Relaxed structures from a DFT study of interstitial H near the interface of Si3N4 on Si(111)

They can include metastable forms and reference structures, such as a clean host or a free molecule. Learned potentials proposed many of the starting structures, and made any amorphous part.

A periodic cell (H26N83Si172, charge -1), relaxed in r2SCAN:
281
Lattice="11.5491 0 0 0 13.3358 0 -0.9832 0.6514 26.3475" pbc="T T T"
Si 1.636 3.405 0.421
Si 7.414 6.526 0.454
Si 11.141 6.693 0.475
Si 3.602 6.939 0.562
Si 5.272 3.608 0.716
Si 1.783 10.211 0.672
Si 5.682 10.22 0.721
Si 3.484 0.195 0.778
Si 11.226 0.442 0.795
Si 9.317 10.254 0.946
Si 9.311 3.404 0.991
Si 7.501 0.176 1.155
Si 1.64 5.691 1.189
Si 11.317 9.01 1.27
Si 7.468 8.865 1.381
Si 5.435 5.774 1.523
Si 3.682 9.112 1.455
Si 1.545 12.431 1.494
Si 5.464 12.417 1.547
Si 3.476 2.398 1.56
Si 7.25 2.468 1.6
Si 9.305 5.686 1.577
Si 11.354 2.674 1.776
Si 9.464 12.441 1.804
H 0.04 4.244 2.326
Si 1.677 5.705 3.658
Si 11.333 9.011 3.725
Si 7.447 8.975 3.788
Si 3.643 9.061 3.815
Si 3.534 2.396 3.908
Si 7.383 2.417 3.942
Si 5.515 5.742 3.884
Si 9.366 5.703 3.915
Si 1.63 12.393 3.863
Si 5.482 12.416 3.888
Si 11.267 2.328 4.065
Si 9.411 12.373 4.083
Si 1.708 7.911 4.545
Si 3.565 4.629 4.629
Si 11.335 4.606 4.601
Si 9.4 7.939 4.613
Si 7.412 11.237 4.598
Si 3.572 11.275 4.609
Si 5.47 1.298 4.702
Si 7.427 4.627 4.704
Si 5.524 7.949 4.671
Si 11.329 11.208 4.685
Si 1.655 1.244 4.753
Si 9.302 1.269 4.774
Si 1.69 7.911 6.935
Si 3.583 4.598 7.016
Si 11.285 4.608 6.985
Si 9.38 7.937 6.978
Si 5.513 7.951 7.026
Si -0.237 11.269 7.024
Si 3.588 11.274 6.955
Si 7.405 11.274 6.974
Si 1.676 1.27 7.095
Si 5.505 1.288 7.055
Si 9.321 1.276 7.114
Si 7.442 4.612 7.05
Si 1.686 10.143 7.722
Si 9.348 10.171 7.709
Si 1.641 3.514 7.842
Si -0.238 6.816 7.754
Si 3.6 6.806 7.799
Si 7.436 6.838 7.788
Si 5.493 10.18 7.8
Si -0.269 13.511 7.842
Si 3.606 13.468 7.805
Si 5.526 3.512 7.857
Si 9.36 3.498 7.863
Si 7.392 13.484 7.876
Si 1.688 10.177 10.043
Si 9.349 10.174 10.032
Si -0.234 6.813 10.102
Si 7.417 6.825 10.138
Si 3.631 13.458 10.137
Si 1.643 3.515 10.218
Si 5.567 3.506 10.245
Si 9.341 3.473 10.238
Si 3.625 6.78 10.168
Si 5.493 10.183 10.164
Si -0.26 13.545 10.213
Si 7.391 13.477 10.268
Si -0.254 9.072 10.716
Si 3.607 2.356 10.831
Si 3.555 9.018 10.839
Si 7.444 9.06 10.84
Si 9.355 5.733 10.873
Si 1.689 12.391 10.879
Si 9.367 12.361 10.885
Si 1.68 5.749 11.008
Si -0.282 2.439 11.115
Si 5.548 5.719 11.107
Si 5.468 12.353 11.125
Si 7.442 2.344 11.168
Si -0.276 9.078 13.003
Si 3.603 2.348 13.127
Si 9.355 5.804 13.192
Si 3.478 9.043 13.151
Si 7.399 9.078 13.158
Si 9.38 12.34 13.207
Si 1.672 12.449 13.214
Si 1.774 5.803 13.398
Si -0.298 2.569 13.55
Si 7.468 2.305 13.645
Si 5.594 5.731 13.554
Si 5.402 12.313 13.563
Si 9.366 8.046 13.879
Si -0.199 11.25 13.889
Si 1.662 1.363 14.029
Si 5.435 8.087 14.002
Si 7.451 11.242 14.03
Si 3.64 4.477 14.086
Si 1.53 8.06 14.077
Si -0.253 5.033 14.205
Si 3.388 11.12 14.176
Si 9.536 1.064 14.293
Si 5.313 1.211 14.338
Si 7.635 4.657 14.344
H 7.639 11.032 15.5
N 9.68 8.224 15.598
N 5.386 8.691 15.627
N 0.15 11.22 15.63
N 1.946 1.453 15.74
N 3.525 3.877 15.692
H 7.094 2.152 15.792
N -0.543 5.873 15.824
N 1.039 8.429 15.803
N 3.001 10.453 15.819
N 9.855 13.585 15.855
N 8.091 4.815 16.042
H 9.366 9.115 15.973
N 4.772 1.23 16.071
H 6.139 8.346 16.221
Si 3.335 2.241 16.314
Si -0.422 7.617 16.318
Si 1.331 10.106 16.327
H 1.532 0.773 16.383
Si 9.72 5.01 16.641
Si 4.305 9.572 16.628
H -0.305 3.169 16.659
Si -0.579 12.398 16.659
N 7.151 2.254 16.805
N 10.272 3.385 16.846
Si 8.77 13.361 17.193
Si 7.101 3.945 17.265
Si 4.022 4.396 17.277
N 7.048 13.013 17.258
Si 5.943 1.152 17.372
N 5.627 4.624 17.505
H 3.231 7.63 17.513
H 8.194 7.856 17.542
H 3.52 12.43 17.57
H 1.988 5.43 17.673
N 5.226 10.573 17.671
N 9.676 11.907 17.664
N 0.654 13.057 17.732
N 3.663 8.507 17.795
N 3.253 2.874 17.894
N 2.93 5.531 18.037
N 1 10.402 18.026
Si 6.62 11.505 18.03
N 10.846 8.157 18.051
H 0.313 0.557 18.202
N 9.587 5.805 18.166
Si 9.642 2.716 18.283
N 9.386 1.042 18.429
Si 9.284 7.429 18.41
N 7.857 10.36 18.53
N 3.226 12.162 18.505
N 8.168 3.611 18.644
Si 1.562 11.939 18.712
H 10.1 5.372 18.927
N 5.135 1.435 19.014
Si 0.093 9.34 19.045
Si 9.251 11.215 19.139
H 0.155 3.517 19.154
Si 4.462 11.159 19.173
Si 4.445 8.378 19.302
N -0.599 2.899 19.427
N 6.138 8.115 19.368
H 7.335 1.065 19.537
Si 3.76 2.552 19.454
N 5.895 12.072 19.473
Si 3.077 5.575 19.748
Si 7.352 9.256 19.682
Si 8.696 0.669 19.942
H 1.642 1.71 19.915
N 8.485 7.777 20.002
N 10.352 10.16 20.009
N 3.717 7.12 20.149
Si 7.791 4.182 20.178
Si 5.594 13.587 20.168
N 4.063 4.157 20.272
N 6.603 5.416 20.286
N 4.138 9.817 20.261
N 8.601 12.331 20.311
N 1.191 9.002 20.358
N 1.514 11.969 20.444
N 2.442 1.965 20.49
N 1.525 6.112 20.53
Si 6.832 7.014 20.474
Si 2.21 7.688 20.832
H 9.089 7.881 20.826
N 9.285 4.531 20.935
Si 10.378 3.164 21.004
N 9.173 1.82 21.15
N 6.776 3.241 21.238
Si 5.505 4.413 21.227
N 7.208 9.94 21.217
N 4.382 12.959 21.261
Si 1.369 10.491 21.377
N 6.579 0.657 21.566
Si 2.78 12.512 21.62
Si 7.748 11.554 21.717
N 0.344 3.921 21.773
Si 10.221 10.11 21.792
Si 0.669 5.582 21.908
Si 7.618 1.964 21.979
Si 3.78 9.65 22.035
N 6.53 7.361 22.142
Si 2.075 1.945 22.205
N 2.753 10.937 22.335
N 2.743 8.263 22.372
Si 9.43 5.05 22.527
N -0.836 6.218 22.52
N 0.158 10.448 22.523
Si 6.612 8.98 22.552
N 9.128 11.178 22.603
Si 5.496 13.143 22.573
N 9.616 8.708 22.76
N 2.436 13.668 22.773
N 5.183 4.995 22.866
N 6.538 11.896 23.008
H 2.617 5.499 23.102
N 5.088 9.557 23.067
N 0.583 1.893 23.159
N 3.333 2.692 23.24
N 8.057 5.521 23.32
N 1.697 5.903 23.279
N 9.958 3.622 23.396
Si 6.456 6.119 23.393
Si 0.109 3.509 23.462
N 7.828 1.901 23.672
Si 10.491 7.486 23.657
Si 1.987 7.558 23.777
Si 8.914 9.934 23.799
Si 3.304 1.076 24.033
Si 4.391 3.854 24.001
N 4.97 13.915 24.009
N 0.436 8.222 24.13
N 7.296 9.542 24.084
Si 5.951 10.662 24.078
Si 0.206 9.961 24.187
Si 6.368 1.53 24.564
Si 9.137 2.685 24.593
Si 0.59 1.711 24.884
N 5.614 2.992 24.857
N 10.183 10.183 24.906
Si 8.351 5.715 25.011
H 3.924 7.987 24.965
H 2.049 11.195 24.989
N 0.699 3.494 25.096
N 6.725 6.465 25.148
N 9.685 6.887 25.128
H 6.294 3.67 25.201
N 2.977 7.68 25.167
H 4.962 12.267 25.227
H 3.334 5.543 25.324
N 1.143 10.848 25.277
H 10.14 11.103 25.329
N 2.164 0.991 25.379
N 10.367 1.519 25.374
N 3.872 4.688 25.392
N 5.054 11.26 25.377
N 8.523 4.043 25.584
H 7.703 13.344 25.609
N 7.066 0.752 25.863
H 8.143 11.284 25.851

A periodic cell (H26N83Si172, net moment 1 μB), relaxed in r2SCAN:
281
Lattice="11.5491 0 0 0 13.3358 0 -0.9832 0.6514 26.3475" pbc="T T T"
Si 1.63 3.4 0.406
Si 11.137 6.714 0.395
Si 7.438 6.51 0.452
Si 3.668 6.96 0.469
Si 11.23 0.332 0.736
Si 5.283 3.61 0.696
Si 1.677 5.723 0.712
Si 1.79 10.194 0.653
Si 5.689 10.221 0.72
Si 3.487 0.205 0.77
Si 9.329 10.25 0.934
Si 9.354 3.399 0.993
Si 7.496 0.196 1.15
Si 11.326 9.006 1.268
Si 7.479 8.865 1.392
Si 5.441 5.77 1.521
Si 3.683 9.102 1.453
Si 1.575 12.407 1.497
Si 5.466 12.424 1.55
Si 3.481 2.415 1.564
Si 7.269 2.491 1.606
Si 9.355 5.676 1.586
Si 11.35 2.452 1.704
Si 9.44 12.437 1.811
H 1.688 5.641 2.413
Si 11.328 9.017 3.731
Si 7.455 8.99 3.797
Si 3.644 9.053 3.821
Si 3.553 2.401 3.918
Si 7.391 2.432 3.945
Si 9.363 5.726 3.935
Si 5.511 5.759 3.896
Si 1.635 12.402 3.87
Si 5.488 12.421 3.893
Si 11.319 2.394 4.022
Si 1.68 5.695 4.128
Si 9.429 12.401 4.092
Si 1.696 7.97 4.636
Si 9.402 7.958 4.634
Si 3.576 11.275 4.615
Si 7.424 11.257 4.608
Si 5.486 1.3 4.714
Si 7.422 4.638 4.717
Si 5.532 7.962 4.688
Si 11.336 11.217 4.694
Si 1.674 1.263 4.756
Si 9.338 1.319 4.752
Si 3.628 4.593 4.753
Si 11.267 4.606 4.767
Si 1.698 7.946 7.003
Si 9.383 7.945 6.999
Si 5.521 7.96 7.042
Si -0.229 11.277 7.036
Si 3.596 11.281 6.963
Si 7.416 11.28 6.983
Si 1.682 1.276 7.103
Si 5.519 1.297 7.068
Si 9.341 1.292 7.105
Si 3.626 4.585 7.108
Si 7.447 4.622 7.069
Si 11.264 4.595 7.104
Si 9.356 10.18 7.721
Si -0.236 6.832 7.785
Si 3.613 6.815 7.828
Si 7.441 6.846 7.806
Si 1.695 10.175 7.765
Si 5.501 10.19 7.808
Si 3.617 13.475 7.807
Si 1.657 3.509 7.878
Si 5.561 3.504 7.919
Si 9.336 3.49 7.921
Si -0.262 13.519 7.852
Si 7.409 13.491 7.873
Si 9.355 10.181 10.042
Si -0.231 6.821 10.128
Si 1.694 10.197 10.077
Si 3.637 13.465 10.141
Si 1.649 3.516 10.248
Si 3.634 6.788 10.192
Si 7.42 6.831 10.154
Si 5.5 10.19 10.172
Si -0.255 13.554 10.223
Si 5.588 3.503 10.291
Si 9.333 3.471 10.285
Si 7.403 13.486 10.271
Si -0.249 9.082 10.727
Si 3.616 2.358 10.846
Si 7.449 9.067 10.846
Si 9.356 5.739 10.889
Si 3.563 9.029 10.851
Si 1.696 12.409 10.896
Si 9.374 12.366 10.891
Si 1.687 5.756 11.023
Si -0.279 2.442 11.135
Si 5.556 5.725 11.128
Si 5.478 12.361 11.124
Si 7.448 2.337 11.21
Si -0.275 9.083 13.011
Si 3.605 2.348 13.138
Si 9.355 5.809 13.205
Si 3.481 9.048 13.16
Si 7.401 9.084 13.163
Si 9.382 12.347 13.211
Si 1.674 12.46 13.226
Si 1.778 5.807 13.41
Si -0.297 2.575 13.564
Si 5.597 5.736 13.569
Si 5.406 12.318 13.564
Si 7.47 2.302 13.668
Si 9.365 8.051 13.883
Si -0.197 11.256 13.89
Si 1.661 1.368 14.04
Si 5.439 8.091 14.007
Si 7.454 11.247 14.032
Si 3.644 4.479 14.091
Si 1.532 8.064 14.081
Si -0.251 5.038 14.211
Si 3.39 11.127 14.178
Si 9.537 1.069 14.3
Si 5.314 1.211 14.346
Si 7.635 4.659 14.352
H 7.644 11.038 15.501
N 9.68 8.228 15.6
N 5.393 8.7 15.628
N 0.152 11.225 15.63
N 1.942 1.455 15.75
N 3.528 3.873 15.693
H 7.088 2.149 15.795
N -0.542 5.875 15.827
N 1.039 8.433 15.804
N 3.002 10.457 15.817
N 9.855 13.587 15.856
N 8.09 4.818 16.048
H 9.366 9.119 15.977
N 4.769 1.226 16.075
H 6.148 8.361 16.222
Si 3.334 2.238 16.318
Si -0.423 7.619 16.318
Si 1.332 10.109 16.325
H 1.528 0.773 16.391
Si 9.72 5.01 16.643
Si 4.304 9.574 16.625
H -0.304 3.169 16.657
Si -0.58 12.4 16.659
N 7.147 2.253 16.808
N 10.272 3.384 16.839
Si 8.767 13.358 17.189
Si 7.098 3.945 17.265
Si 4.021 4.394 17.277
N 7.046 13.012 17.258
Si 5.942 1.151 17.374
N 5.625 4.624 17.51
H 3.224 7.631 17.502
H 8.189 7.844 17.538
H 3.52 12.435 17.569
H 1.982 5.415 17.666
N 5.223 10.573 17.668
N 9.672 11.905 17.657
N 0.649 13.06 17.734
N 3.658 8.507 17.787
N 3.251 2.872 17.895
N 2.922 5.526 18.03
N 10.842 8.158 18.049
N 0.998 10.405 18.023
Si 6.617 11.503 18.027
H 0.309 0.56 18.205
N 9.591 5.802 18.171
Si 9.641 2.713 18.273
N 9.384 1.04 18.425
Si 9.281 7.426 18.407
N 7.854 10.357 18.524
N 3.225 12.164 18.502
N 8.169 3.608 18.64
Si 1.56 11.941 18.708
H 10.127 5.38 18.921
N 5.133 1.432 19.015
Si 0.088 9.343 19.036
H 0.158 3.51 19.142
Si 9.246 11.214 19.13
Si 4.459 11.158 19.166
Si 4.441 8.373 19.292
N -0.595 2.892 19.416
N 6.133 8.112 19.363
H 7.334 1.067 19.538
Si 3.759 2.546 19.452
N 5.892 12.067 19.474
Si 3.071 5.569 19.74
Si 7.348 9.254 19.676
Si 8.696 0.665 19.936
H 1.637 1.712 19.909
N 8.481 7.777 19.998
N 10.349 10.164 20
N 3.71 7.115 20.134
Si 7.79 4.178 20.171
Si 5.591 13.582 20.166
N 4.057 4.151 20.269
N 6.603 5.413 20.284
N 1.182 9 20.349
N 4.135 9.813 20.252
N 8.598 12.327 20.305
N 1.514 11.967 20.44
N 2.438 1.955 20.487
N 1.52 6.102 20.528
Si 6.83 7.012 20.466
Si 2.202 7.684 20.811
H 9.084 7.884 20.822
N 9.286 4.519 20.929
Si 10.377 3.155 20.988
N 9.174 1.814 21.148
N 6.772 3.235 21.228
Si 5.501 4.407 21.215
N 7.202 9.938 21.213
N 4.379 12.958 21.262
Si 1.369 10.487 21.367
N 6.579 0.649 21.566
Si 2.778 12.505 21.614
Si 7.743 11.554 21.709
N 0.343 3.906 21.779
Si 10.218 10.12 21.775
Si 0.67 5.57 21.908
Si 7.614 1.96 21.967
Si 3.779 9.648 22.019
N 6.524 7.356 22.138
Si 2.069 1.933 22.197
N 2.74 8.262 22.346
N 2.751 10.931 22.331
Si 9.424 5.035 22.519
N -0.84 6.202 22.516
Si 6.606 8.976 22.544
N 0.153 10.456 22.512
N 9.123 11.18 22.598
Si 5.494 13.138 22.57
N 9.615 8.71 22.732
N 2.433 13.659 22.772
N 5.172 4.987 22.858
N 6.535 11.892 23.008
H 2.624 5.5 23.086
N 5.082 9.551 23.064
N 0.574 1.871 23.152
N 3.32 2.684 23.242
N 8.038 5.494 23.303
N 1.704 5.896 23.279
N 9.949 3.612 23.4
Si 6.442 6.111 23.379
Si 0.093 3.482 23.46
Si 10.485 7.489 23.621
N 7.811 1.906 23.665
Si 1.996 7.561 23.747
Si 8.911 9.925 23.782
Si 3.301 1.067 24.026
Si 4.38 3.85 23.991
N 4.968 13.909 24.011
N 0.436 8.216 24.103
N 7.294 9.534 24.078
Si 5.949 10.656 24.071
Si 0.203 9.955 24.167
Si 6.358 1.532 24.559
Si 9.119 2.673 24.583
H 3.947 8.127 24.847
Si 0.578 1.666 24.867
N 5.599 2.991 24.862
N 10.181 10.167 24.895
Si 8.339 5.712 24.981
H 2.04 11.199 24.966
N 0.651 3.436 25.114
N 6.716 6.448 25.146
N 9.632 6.918 25.078
N 3.044 7.732 25.094
H 6.278 3.672 25.199
H 4.94 12.254 25.213
N 10.342 1.459 25.347
H 3.345 5.555 25.306
N 1.141 10.84 25.263
H 10.138 11.094 25.304
N 2.159 0.972 25.375
N 3.863 4.689 25.382
N 5.059 11.253 25.378
N 8.542 4.049 25.589
H 7.674 13.337 25.603
H 8.157 11.286 25.843
N 7.073 0.773 25.864

A periodic cell (H26N83Si172, net moment 1 μB), relaxed in r2SCAN:
281
Lattice="11.5491 0 0 0 13.3358 0 -0.9832 0.6514 26.3475" pbc="T T T"
Si 11.162 6.669 0.447
Si 1.628 3.379 0.464
Si 7.444 6.503 0.454
Si 3.643 6.929 0.534
Si 11.226 0.314 0.731
Si 5.279 3.601 0.7
Si 1.791 10.181 0.66
Si 5.695 10.207 0.717
Si 3.492 0.185 0.771
Si 9.338 10.23 0.937
Si 9.345 3.385 0.995
Si 7.495 0.182 1.147
Si 1.683 5.673 1.074
Si 11.337 8.989 1.291
Si 7.485 8.853 1.389
Si 5.452 5.763 1.522
Si 3.693 9.099 1.453
Si 1.574 12.396 1.495
Si 5.468 12.409 1.546
Si 3.486 2.385 1.567
Si 7.26 2.477 1.603
Si 9.344 5.659 1.596
Si 11.332 2.419 1.711
Si 9.438 12.419 1.807
H 0.13 6.618 2.997
Si 1.405 5.847 3.518
Si 11.349 9.054 3.745
Si 7.468 8.989 3.792
Si 3.672 9.082 3.815
Si 3.517 2.432 3.91
Si 7.367 2.444 3.941
Si 9.327 5.712 3.937
Si 5.468 5.769 3.885
Si 1.628 12.407 3.867
Si 5.478 12.441 3.888
Si 11.287 2.365 4.022
Si 9.412 12.406 4.088
Si 3.517 4.666 4.643
Si 1.732 7.98 4.576
Si 9.425 7.957 4.623
Si 3.575 11.296 4.615
Si 7.414 11.262 4.605
Si 1.66 1.263 4.75
Si 5.462 1.328 4.712
Si 7.379 4.645 4.716
Si 11.268 4.591 4.684
Si 5.544 7.971 4.68
Si 11.323 11.242 4.702
Si 9.304 1.314 4.751
Si -0.261 4.609 7.039
Si 3.578 4.615 7.021
Si 1.707 7.924 6.955
Si 5.52 7.964 7.033
Si 9.382 7.95 6.985
Si -0.236 11.287 7.036
Si 3.592 11.286 6.958
Si 7.41 11.288 6.978
Si 1.673 1.28 7.095
Si 5.503 1.304 7.061
Si 9.331 1.294 7.099
Si 7.431 4.628 7.058
Si 1.69 10.162 7.73
Si 9.351 10.184 7.716
Si -0.232 6.835 7.76
Si 3.612 6.818 7.818
Si 7.439 6.852 7.798
Si 5.497 10.194 7.804
Si 3.606 13.479 7.805
Si 1.653 3.517 7.861
Si 5.524 3.524 7.871
Si 9.347 3.507 7.875
Si -0.269 13.525 7.853
Si 7.398 13.5 7.869
Si 1.69 10.188 10.05
Si 9.35 10.184 10.038
Si -0.229 6.822 10.108
Si 7.419 6.834 10.146
Si 3.63 13.467 10.137
Si 1.645 3.523 10.235
Si 9.34 3.483 10.25
Si 3.632 6.789 10.183
Si 5.496 10.193 10.167
Si -0.259 13.559 10.221
Si 5.565 3.516 10.256
Si 7.396 13.49 10.264
Si -0.252 9.082 10.717
Si 3.608 2.362 10.838
Si 3.559 9.03 10.843
Si 7.445 9.07 10.844
Si 9.358 5.744 10.877
Si 1.69 12.402 10.883
Si 9.368 12.371 10.887
Si 1.685 5.759 11.015
Si -0.283 2.448 11.125
Si 5.552 5.728 11.119
Si 5.472 12.365 11.12
Si 7.442 2.352 11.174
Si -0.275 9.083 13.004
Si 3.603 2.352 13.131
Si 9.357 5.81 13.195
Si 3.479 9.049 13.154
Si 7.399 9.084 13.161
Si 9.381 12.347 13.208
Si 1.672 12.455 13.217
Si 1.777 5.808 13.404
Si 7.468 2.31 13.649
Si -0.299 2.576 13.558
Si 5.596 5.736 13.562
Si 5.403 12.32 13.56
Si 9.366 8.052 13.878
Si -0.199 11.255 13.888
Si 1.661 1.367 14.032
Si 5.436 8.091 14.004
Si 7.452 11.248 14.029
Si 3.642 4.48 14.089
Si 1.53 8.064 14.077
Si -0.251 5.039 14.206
Si 3.389 11.126 14.176
Si 9.536 1.069 14.295
Si 5.313 1.214 14.339
Si 7.637 4.661 14.345
H 7.639 11.04 15.498
N 9.681 8.228 15.596
N 5.388 8.697 15.627
N 0.151 11.224 15.627
N 1.945 1.454 15.742
N 3.526 3.876 15.691
H 7.092 2.147 15.79
N -0.542 5.874 15.823
N 1.039 8.432 15.8
N 3.002 10.457 15.817
N 9.853 13.586 15.854
N 8.094 4.814 16.042
H 9.366 9.117 15.974
N 4.772 1.23 16.07
H 6.141 8.351 16.22
Si 3.335 2.24 16.314
Si -0.422 7.618 16.316
Si 1.331 10.109 16.325
H 1.531 0.772 16.383
Si 9.722 5.008 16.641
Si 4.304 9.573 16.628
H -0.3 3.169 16.658
Si -0.579 12.399 16.659
N 7.152 2.25 16.803
N 10.275 3.383 16.841
Si 8.768 13.358 17.191
Si 7.102 3.942 17.262
Si 4.023 4.394 17.276
N 7.046 13.01 17.259
Si 5.943 1.15 17.371
N 5.629 4.621 17.506
H 3.227 7.63 17.507
H 8.192 7.848 17.538
H 3.52 12.431 17.574
H 1.988 5.423 17.669
N 5.224 10.572 17.672
N 9.674 11.905 17.66
N 0.653 13.057 17.733
N 3.66 8.506 17.792
N 3.253 2.872 17.893
N 2.929 5.528 18.034
N 10.845 8.155 18.048
N 0.998 10.402 18.024
Si 6.618 11.502 18.03
H 0.314 0.559 18.202
N 9.59 5.801 18.167
Si 9.645 2.712 18.276
N 9.387 1.039 18.427
Si 9.284 7.425 18.406
N 7.856 10.357 18.527
N 3.225 12.161 18.508
N 8.171 3.607 18.639
Si 1.56 11.938 18.711
H 10.119 5.375 18.921
N 5.135 1.431 19.013
Si 0.092 9.338 19.04
H 0.161 3.508 19.146
Si 9.251 11.211 19.134
Si 4.46 11.156 19.172
Si 4.442 8.373 19.298
N -0.593 2.892 19.42
N 6.135 8.112 19.366
H 7.338 1.064 19.541
Si 3.761 2.547 19.451
N 5.894 12.066 19.476
Si 3.077 5.57 19.744
Si 7.35 9.252 19.678
Si 8.7 0.663 19.939
H 1.643 1.703 19.914
N 8.483 7.774 19.998
N 10.351 10.157 20.006
N 3.714 7.115 20.144
Si 7.793 4.177 20.171
Si 5.59 13.582 20.167
N 4.062 4.152 20.271
N 6.606 5.412 20.284
N 4.136 9.812 20.26
N 8.602 12.325 20.31
N 1.188 8.997 20.354
N 1.511 11.965 20.444
N 2.441 1.962 20.49
N 1.524 6.102 20.531
Si 6.832 7.011 20.468
Si 2.207 7.682 20.824
H 9.087 7.878 20.821
N 9.287 4.518 20.931
Si 10.38 3.154 20.994
N 9.177 1.812 21.151
N 6.776 3.235 21.23
Si 5.506 4.407 21.218
N 7.207 9.935 21.215
N 4.378 12.954 21.263
Si 1.369 10.485 21.373
N 6.576 0.652 21.566
Si 2.776 12.506 21.618
Si 7.749 11.548 21.713
N 0.342 3.906 21.782
Si 10.22 10.105 21.784
Si 0.67 5.568 21.905
Si 7.616 1.958 21.968
Si 3.778 9.645 22.03
N 6.53 7.354 22.14
Si 2.072 1.945 22.202
N 2.751 10.93 22.336
N 2.74 8.255 22.366
Si 9.429 5.035 22.52
N -0.836 6.203 22.518
Si 6.609 8.974 22.548
N 0.157 10.438 22.519
N 9.128 11.17 22.603
Si 5.496 13.136 22.57
N 9.616 8.698 22.751
N 2.43 13.665 22.771
N 5.182 4.987 22.863
N 6.54 11.892 23.009
H 2.619 5.488 23.094
N 5.085 9.55 23.067
N 0.59 1.896 23.174
N 3.33 2.687 23.243
N 8.051 5.501 23.312
N 1.698 5.885 23.283
N 9.953 3.614 23.404
Si 6.454 6.111 23.384
Si 0.1 3.505 23.477
Si 10.49 7.476 23.643
N 7.816 1.902 23.665
Si 1.988 7.547 23.765
Si 8.914 9.921 23.792
Si 3.302 1.07 24.027
Si 4.389 3.85 23.995
N 4.968 13.907 24.011
N 0.436 8.205 24.127
N 7.296 9.532 24.083
Si 5.953 10.655 24.073
Si 0.204 9.944 24.178
Si 6.361 1.529 24.558
Si 9.124 2.669 24.584
Si 0.585 1.688 24.885
N 5.606 2.989 24.864
H 3.932 8.013 24.925
N 10.184 10.162 24.905
Si 8.353 5.704 24.993
H 2.048 11.182 24.975
N 0.643 3.465 25.143
N 6.729 6.449 25.149
N 9.674 6.881 25.112
N 2.997 7.682 25.145
H 6.29 3.666 25.201
H 4.952 12.257 25.22
N 10.348 1.46 25.348
H 3.331 5.541 25.316
N 1.145 10.83 25.27
H 10.144 11.085 25.32
N 2.164 0.982 25.38
N 3.866 4.684 25.386
N 5.066 11.254 25.38
N 8.54 4.038 25.592
H 7.677 13.331 25.599
H 8.164 11.272 25.847
N 7.074 0.765 25.86
